Calculated properties

Q: What does r2SCAN+rVV10 give for cubic AlAs(110) deposited on cubic GaAs(110)?
A: The work of separation is 1.84 J/m^2, the minimum interfacial distance is 2.45 Å and the interfacial dipole energy is -0.0979 eV.

Q: What does r2SCAN+rVV10 give for monolayer SnSe2 on VS2?
A: The work per unit area to rigidly separate the interface is 0.269 J/m^2, the vertical separation d$_z$ at the interface is 3.29 Å, the work function Φ of the contact is 5.67 eV and the vacuum level shift on adding the 2D layer is -0.165 eV.

Q: What does r2SCAN+rVV10 give for cubic VH$_2$(111) deposited on hexagonal Li$_3$As(0001), lattice match 2?
A: The minimum interfacial distance is 1.75 Å and the interfacial dipole energy is 1.63 eV.

Task: estimate the r2SCAN+rVV10 result for NiAs-type VTe.
Answer: volumetric mass density 6.58 g/cm^3, formation energy with respect to competing phases -61 meV per atom and E$_{coh}$ per atom 4.35 eV/atom

Q: What does r2SCAN+rVV10 with HSE06 band edges give for a film of cubic RbH(110) on monoclinic Cu$_2$SiS$_3$(010)?
A: The valence band discontinuity ΔE$_v$ (positive if higher in RbH) is 0.435 eV and the conduction band discontinuity ΔE$_c$ (positive if higher in RbH) is 1.83 eV.

Task: estimate the r2SCAN+rVV10 with HSE06 band edges result for a film of β-PbF$_2$(111) on cubic CdS(111)A, lattice match 2.
Answer: valence band discontinuity ΔE$_v$ (positive if higher in PbF$_2$) -1.80 eV and conduction band discontinuity ΔE$_c$ (positive if higher in PbF$_2$) 1.52 eV

Q: What does HSE06 + spin-orbit coupling give for In0.5625Ga0.4375As/Al0.5625Ga0.4375As0.4375Sb0.5625 on InP(110)?
A: The conduction band discontinuity ΔE$_c$ (positive if higher in Al$_{0.5625}$Ga$_{0.4375}$As$_{0.4375}$Sb$_{0.5625}$) is 1.01 eV, the valence band discontinuity ΔE$_v$ (positive if higher in In$_{0.5625}$Ga$_{0.4375}$As) is -0.206 eV, the calculated E$_g$(In$_{0.5625}$Ga$_{0.4375}$As) is 0.608 eV and the calculated E$_g$(Al$_{0.5625}$Ga$_{0.4375}$As$_{0.4375}$Sb$_{0.5625}$) is 1.41 eV.

Task: estimate the r2SCAN with HSE06 band edges result for a Be contact on CdSe(000$\bar{1}$) (remark: this method failed a lab check: a barrier's change between two contacts on one III–V crystal; this method failed a lab check: a barrier's change between two nitrides or other such compounds on Si or Ge).
Answer: barrier height Φ$_{Bn}$ -0.189 eV and barrier height Φ$_{Bp}$ 1.60 eV